Calculated properties

According to harmonic transition-state theory on optB88-vdW//rev-vdW-DF2, H elimination from adsorbed cyclo[CH<sub>2</sub>CH<sub>2</sub>CH<sub>2</sub>CHCH] to cyclo[CH<sub>2</sub>CH<sub>2</sub>CHCHCH]* and H* on the η2-CuAl(001) surface terminated by both Al and Cu (axes b < c < a) (remark: the same calculation in rev-vdW-DF2 missed its lab check on barriers) has a log10 of the forward rate constant in s⁻¹ at 200 °C of 3.1, a log10 of the forward rate constant in s⁻¹ at 300 °C of 4.8, a log10 of the forward rate constant in s⁻¹ at 400 °C of 6.1, a log10 k<sub>b</sub> (s⁻¹ per site, unit coverages) at 300 °C of 5.8 and a base-10 logarithm of the reactive sticking coefficient at 300 °C of -0.7.

According to harmonic transition-state theory on r2SCAN+rVV10//rev-vdW-DF2, Ir(COD)(Cp)(ads) → Ir(cyclo[CCHCHCHCH])(COD)(ads) + H(ads) on Ir(100) (cod: 1,5-cyclooctadiene) (remark: the same calculation in rev-vdW-DF2 missed its lab check on barriers) has a log10 of the forward rate constant in s⁻¹ at 200 °C of 8.6, a log10 of the forward rate constant in s⁻¹ at 300 °C of 9.3, a log10 of the forward rate constant in s⁻¹ at 400 °C of 9.7 and a base-10 logarithm of the reactive sticking coefficient at 300 °C of 0.0.